Formula & System & Method & Remark & Fraction of sites with thermodynamically stable charge state +1 [%] & Fraction of sites with thermodynamically stable charge state -1 [%] \\
\hline
H_O in low-density a-InGaZnO4 (5.53 g/cm³) & 24 sampled electron trap sites, EF at the CBM & HISS & a learned potential made the glass; not checked against measurements & 71 & 29 \\